A (100) film of LaIrAl3 (about 9 Å thick, with Ga for the outermost Al) was studied in HISS+SOC, where its work function φ equals 3.88 eV.